Computed values

With CHGNet 0.3.0 (machine-learned potential), we obtain for CaSc2FeO6 (space group R-3) a wavenumber of the lowest-lying optical phonon at the Brillouin zone centre (negative if imaginary) of 98.75 cm⁻¹.
With EAM (force field), we obtain for NiAg5 (space group Cmmm) a bulk elastic modulus of 114 GPa.
Calculations on C14H24N2NiO15P4 (space group C2/c) (at 2 gigapascals) with DD-r²SCANH yield a calculated band gap of 5.29 eV.
With GGA-PBEsol, we obtain for ordered Ru2Si1.5Ge1.5 (space group C222) a cell volume per atom of 14.4 Å³/atom.
Calculations on VAu3 (space group Pm-3m) with TPSS yield a calculated band gap of 0.00 eV.
With GGA-PBEsol, we obtain for MgZn3Hg2Te6 (space group C2) (+1.6% biaxial strain in (001), no Poisson relaxation) a calculated band gap of 0.48 eV.
Calculations on Zn7BeSe7Te (space group P3m1) with r²SCAN yield a cell volume per atom of 22.8 Å³/atom.
Calculations on ZrNiCuSi2 (space group I-4m2) with r²SCAN+rVV10 yield a near-Fermi-level density of states (DOS, window half-width ≈ 0.2 eV) of 0.259 states/eV per atom.
Calculations on MnPt5 (space group Amm2) with PBEsol+DMFT (remark: doubtful: differences from other cells or methods may come from unequal k-meshes, smearings or other settings) yield a largest paramagnetic-state d-shell local moment at long times of 3.904 μB and a maximum short-time (τ = 0) d-shell moment of 4.017 μB.
Calculations on MgHgZn2Te4 (space group Amm2) with PET-MAD-S 1.6 (machine-learned potential) yield a Voigt–Reuss–Hill shear modulus of 18.37 GPa, a Young's modulus (Voigt–Reuss–Hill average) of 48.11 GPa, an isotropic Poisson ratio (VRH) of 0.309, a polycrystalline longitudinal elastic wave velocity v_l of 3.409 km s⁻¹, a transverse acoustic velocity v_T in polycrystalline form of 1.792 km s⁻¹ and a θ_D from elastic constants of 189.1 K.
Calculations on IrNiSi (space group P4/nmm) with r²SCAN yield an enthalpy of formation of -0.50 eV atom⁻¹.
With r²SCAN, we obtain for K2HfTaO6 (space group P4/mmm) (ordered P4/mmm structure with 67% unlike-atom pairs) a cell volume per atom of 13.5 Å³/atom.